DFT results

crystal; space group; functional; calculated band gap [eV]
K₄ZnP₂; R-3m, no. 166; PBE+D3; 1.0